[r2SCAN+rVV10] bare tetragonal SrTiO3(001), SrO-ended, etch step SOCl2(g) → Cl (on 4 Sr) + SOCl (on 1 O and 3 Sr), with the surface's Ti-O, Sr-O, Sr-O and Sr-O parted (SOCl2 breaking its S-Cl bond), 1.21 nm² cell (remark: the saddle covers only a later part of the step; the saddle may be that of another motion): Cl-S distance at the transition state (a bond that the reaction breaks) = 3.36 Å, lower bound on the transition state's imaginary frequency = 27 cm-1